First-principles data

formula  space group  theory  remark  result
KGaSe2  I-42d  DFT-LDA  -  hole effective mass mh* harmonically averaged over directions 0.472 m_0
Ca4TeSF4  C2/m  MS1  doubtful  hole effective mass mh* harmonically averaged over directions 0.661 m_0
MgZn5Se2Te4  P3m1  GGA-PBEsol  -  hole effective mass mh* harmonically averaged over directions 0.258 m_0; shear modulus (VRH average) 21.59 GPa; E_VRH 56.76 GPa; stiffness matrix element C11 83.14 GPa; stiffness matrix element C12 38.93 GPa
LaGaOS2  Pca2_1  r²SCAN  -  hole effective mass mh* harmonically averaged over directions 0.711 m_0
CsRbGeBr4  I4mm  rMGGAC  -  hole effective mass mh* harmonically averaged over directions 0.193 m_0
ordered In0.5Al0.5P0.75Sb0.25  Cm  GGA-PBEsol  -  hole effective mass mh* harmonically averaged over directions 0.194 m_0
Ba2Mg2P2O  I4/mmm  mBEEF  doubtful  hole effective mass mh* harmonically averaged over directions 0.874 m_0
half-Heusler TiPdGe  -  AM05  -  hole effective mass mh* harmonically averaged over directions 0.835 m_0; shear modulus (VRH average) 55.08 GPa; E_VRH 147.1 GPa; stiffness matrix element C11 193.0 GPa; stiffness matrix element C12 126.8 GPa
ordered Cd0.4Zn0.6S0.2Te0.8  R3m  r2SCAN+rVV10  -  hole effective mass mh* harmonically averaged over directions 0.246 m_0
PbCd3Zn2Se6  Cm  r²SCAN  doubtful  hole effective mass mh* harmonically averaged over directions 1.207 m_0
Bi2S2Se  Immm  r2SCAN+D4  doubtful  hole effective mass mh* harmonically averaged over directions 0.236 m_0
Ba2CdAl2O6  C2/m  PBEsol+D3(BJ)  doubtful  hole effective mass mh* harmonically averaged over directions 1.435 m_0
Zn2BiSbO6  R-3  r²SCAN  -  hole effective mass mh* harmonically averaged over directions 1.238 m_0
Pb2SrS3  P-3m1  r²SCAN  -  hole effective mass mh* harmonically averaged over directions 0.307 m_0; shear modulus (VRH average) 31.99 GPa; E_VRH 80.69 GPa; stiffness matrix element C11 95.76 GPa; stiffness matrix element C12 30.13 GPa
MgGaAlS3Te  P1  PBEsol+D3  -  hole effective mass mh* harmonically averaged over directions 1.158 m_0
CdZn3O4  P-4m2  HLE17  -  hole effective mass mh* harmonically averaged over directions 0.706 m_0
ordered Cd0.4Zn0.6Se0.8Te0.2  Imm2  GGA-PBEsol  doubtful  hole effective mass mh* harmonically averaged over directions 0.179 m_0
GeSb2Se4  R-3m  TASK  -  hole effective mass mh* harmonically averaged over directions 0.191 m_0
Pb3HgSTe3  R3m  r²SCAN  doubtful: the gap is so narrow that the bands may be inverted  hole effective mass mh* harmonically averaged over directions 1.050 m_0
MgHg2Zn3S6  P3m1  GGA-PBEsol  -  hole effective mass mh* harmonically averaged over directions 0.392 m_0; shear modulus (VRH average) 22.33 GPa; E_VRH 60.22 GPa; stiffness matrix element C11 93.94 GPa; stiffness matrix element C12 51.35 GPa
PdO2 (palladium dioxide)  P-3m1  DFT-LDA  doubtful: it relaxed to a cell whose proportions differ from the given one's by over 8%  hole effective mass mh* harmonically averaged over directions 3.624 m_0; shear modulus (VRH average) 53.87 GPa; E_VRH 133.7 GPa; stiffness matrix element C11 355.3 GPa; stiffness matrix element C12 98.61 GPa
LiNa2SbSeS3  Cm  r²SCAN  -  hole effective mass mh* harmonically averaged over directions 1.030 m_0
Fr2Se3  Cmc2_1  GGA-PBEsol  -  hole effective mass mh* harmonically averaged over directions 1.811 m_0; shear modulus (VRH average) 6.34 GPa; E_VRH 16.04 GPa; Hill-averaged Poisson ratio 0.265; vL (polycrystal) 1.812 km/s; transverse sound velocity vt of the polycrystalline aggregate 1.025 km/s
ordered InAs0.25P0.25Sb0.5  I-4  r²SCAN  doubtful: the gap is so narrow that the bands may be inverted  hole effective mass mh* harmonically averaged over directions 0.045 m_0
YTlSSe  P-6m2  GLLB-SC  -  hole effective mass mh* harmonically averaged over directions 0.360 m_0
ScIn4GaN6  C2/m  GGA-PBEsol  -  hole effective mass mh* harmonically averaged over directions 0.578 m_0; shear modulus (VRH average) 100.4 GPa; E_VRH 255.2 GPa; Hill-averaged Poisson ratio 0.271; vL (polycrystal) 6.440 km/s
CaTc2O8  P-3m1  r2SCAN+rVV10  doubtful  hole effective mass mh* harmonically averaged over directions 3.094 m_0
Bi3O4Br  P4/mmm  BEEF-vdW  -  hole effective mass mh* harmonically averaged over directions 3.108 m_0; shear modulus (VRH average) 29.44 GPa; E_VRH 75.71 GPa; stiffness matrix element C11 130.6 GPa; stiffness matrix element C12 70.56 GPa
MgB2Se2S2  Cm  GGA-PBEsol  doubtful  hole effective mass mh* harmonically averaged over directions 0.573 m_0
LaLuS2F2  C2/m  r²SCAN  -  hole effective mass mh* harmonically averaged over directions 0.589 m_0; ω_max(Γ) of the simulation cell 389.4 cm⁻¹
TiSi3C4  P3m1  GFN1-xTB (tight binding)  -  hole effective mass mh* harmonically averaged over directions 1.247 m_0; shear modulus (VRH average) 91.35 GPa; E_VRH 236.1 GPa; stiffness matrix element C11 359.2 GPa; stiffness matrix element C12 130.8 GPa
SbOCl2Br  C2/m  r2SCAN-L  -  hole effective mass mh* harmonically averaged over directions 2.250 m_0